First-principles data

r2SCANh predicts that Bi8Ga15IrO36 (P2) has a formation energy of -1.8 eV per atom.
r2SCAN predicts that KSc4Zr4Nb2C9F2 (R-3m) has a bulk modulus B$_{0}$ of 166 GPa.
r2SCAN predicts that Al2 As5 Cu1 Si1 Sn1 (Cm, No. 8) has a magnetization M of 0.0 μB per atom.
r2SCAN predicts that Mo1 Re1 Si3 (I4mm, No. 107) has a magnetization M of 0.0 μB per atom.